Calculated properties

Within r2SCAN, a neutral missing Y atom in alpha-O5TiY2 (Wyckoff position 4c at (0.14, 0.25, 0.56), Y-rich limit) is found to have an E_f of 14.09 eV.

A neutral missing O atom in monoclinic lanthanum copper oxide La3CuO6 [P2/m] (Wyckoff 2j, x = 0.5, y = 0.25, z = 0, oxygen-rich growth) was studied in r2SCAN, where its E_f equals 2.35 eV.